Simulation summary

CuAu-ordered GaInSb2, biaxially strained by +1% in the (001) plane by DFT-LDA → volume 30.6 Å³ per atom
SSe2TeZr2, two-dimensional crystal, biaxial in-plane strain ε = -1% by WC (remark: doubtful) → work function 5.12 eV
SrTiO3 (Imma) by MACE-MPA-0 (machine-learned potential) → formation energy -3.30 eV per atom [expt.: SrTiO3 (Pm-3m): formation enthalpy = -400.9 kcal/mol, or -3.477 eV/atom (298 K)]
Pt2Si3 (P63/mmc), +1.6% biaxial strain parallel to (0001), zero out-of-plane strain by MACE-MPA-0 (machine-learned potential) → energy relative to the unstrained cell 8.732 meV/atom, mean in-plane stress, positive in tension 5.237 GPa
Hf2Si8Ti3Zr3 (Pmm2) by PBEsol+SOC → density of states within about 0.4 eV of the Fermi level 0.534 states/eV per atom
Ba4Hf3O10S2Zr (P4mm), biaxially strained by -1% in the (001) plane by GGA-PBE → hole mass (harmonic mean over directions) 0.696 m_e, mean in-plane stress, positive in tension -3.290 GPa
CoNiO4 (R-3m) by WC → computed band gap 0.00 eV
C7Hf2Nb2Ta3 (I4mm) by GGA-PBEsol → formation energy -0.77 eV per atom